DFT results

Formula	Symmetry	Method	Result	lab value
Mg3PN	R-3c	r2SCAN shifted to the HSE06 gap	n(E ⊥ c) at 589 nm 2.98; c-axis refractive index at 589 nm 3.00	-
ferroelectric cesium dihydrogen arsenate	-	r2SCAN shifted to the HSE06 gap	index of refraction along a at a wavelength of 589 nm 1.58; n_b(589 nm) 1.61; c-axis refractive index at 589 nm 1.57	CsH2AsO4 (I-42d): refractive index 1.5516 (single crystal, at 1064.2 nm, in the basal plane, 298 K), refractive index 1.57 (single crystal, at 347 nm, along c, 293 K)
Tl2Ag3(PO4)3	C2/c	r2SCAN shifted to the HSE06 gap	refractive index at 589 nm normal to the ab plane 1.93; n_b(589 nm) 1.93; index of refraction along a at a wavelength of 589 nm 1.98	-
AgFeCr2O8	P-3m1	r2SCAN+U shifted to the HSE06 gap	n(E ⊥ c) at 589 nm 2.57; c-axis refractive index at 589 nm 2.44	-
RbCaCdBr5	C2/c	r2SCAN+rVV10 shifted to the HSE06 gap	refractive index at 589 nm in a direction 10° from the a axis 1.76; n_b(589 nm) 1.77; n (λ = 589 nm, E at 12° to c) 1.80	-
Li2VO(P2O7)	P21/c	r2SCAN+U shifted to the HSE06 gap	n (λ = 589 nm, E at 27° to c) 1.67; n_b(589 nm) 1.74; refractive index at 589 nm in a direction 34° from the a axis 1.74	-
Ce2Ta2O7Cl2	C2/m	r2SCAN+U shifted to the HSE06 gap	n (λ = 589 nm, E at 31° to c) 2.10; n_b(589 nm) 2.13; refractive index at 589 nm in a direction 55° from the a axis 2.14	-
In2S3	I41md	r2SCAN+rVV10 shifted to the HSE06 gap	n(E ⊥ c) at 589 nm 2.27; c-axis refractive index at 589 nm 2.31	In2S3 (γ, P-3m1): refractive index 2.84 (300 K, Sb-doped)
Na4Ge2Te5	P-1	r2SCAN+rVV10 shifted to the HSE06 gap	n (λ = 589 nm, E at 35° to c) 3.01; refractive index at 589 nm in a direction 40° from the a axis 3.32; 589 nm refractive index along an indicatrix axis inclined at 55° to b 3.58	-
C5H8IN3	P2_1/c	r2SCAN+rVV10 shifted to the HSE06 gap	n (λ = 589 nm, E at 54° to c) 1.88; refractive index at 589 nm in a direction 14° from the a axis 1.96; n_b(589 nm) 2.14	-
ThAs8O18	C2/c	r2SCAN shifted to the HSE06 gap	n_b(589 nm) 1.82; n (λ = 589 nm, E at 29° to c) 1.82; refractive index at 589 nm in a direction 39° from the a axis 1.86	-
AmSb3O9	Cmcm	r2SCAN shifted to the HSE06 gap	index of refraction along a at a wavelength of 589 nm 1.88; n_b(589 nm) 1.93; c-axis refractive index at 589 nm 1.98	-
GdAl3(BO3)4	C2	r2SCAN shifted to the HSE06 gap	n (λ = 589 nm, E at 43° to c) 1.65; n_b(589 nm) 1.71; refractive index at 589 nm in a direction 43° from the a axis 1.72	-
SrWF5	C2/c	r2SCAN+U shifted to the HSE06 gap	n_b(589 nm) 1.51; n (λ = 589 nm, E at 3° to c) 1.51; principal refractive index at 589 nm (axis close to the bc-plane normal) 1.52	-
monoclinic cesium tetraiodocadmate	P2_1/m	r2SCAN+rVV10 shifted to the HSE06 gap	refractive index at 589 nm in a direction 31° from the a axis 1.92; n_b(589 nm) 1.93; n (λ = 589 nm, E at 52° to c) 1.93	-
LiIr(SO4)2	C2/m	r2SCAN shifted to the HSE06 gap	refractive index at 589 nm in a direction 42° from the a axis 1.81; n_b(589 nm) 1.84; n (λ = 589 nm, E at 44° to c) 1.84	-